DFT results

crystal & space group & system & method & κ_C/(κ_P + κ_C) at room temperature (phonon BTE, ML potential) [%] & proportion of heat-carrying phonon scattering due to 4-phonon interactions at room temperature (Peierls-Boltzmann equation, machine-learning force field) [%] & phonon mean free path at 50% cumulative lattice thermal conductivity at room temperature (BTE, machine-learning potential) [nm] & lattice contribution to the a-axis thermal conductivity at room temperature (MLFF + BTE) [W/(m K)] & lattice contribution to the thermal conductivity along b at room temperature (Boltzmann transport, ML interatomic potential) [W/(m K)] & κ_L along c at room temperature (MLIP-BTE) [W/(m K)] \\
\hline
RbK2LiGe2Si2 & Pnma & temperature: 300 & Boltzmann equation in PET-MAD, on a structure that the potential relaxed and DFT didn't & 24.99 & 12.8 & 9.0 & 0.61 & 0.69 & 0.41 \\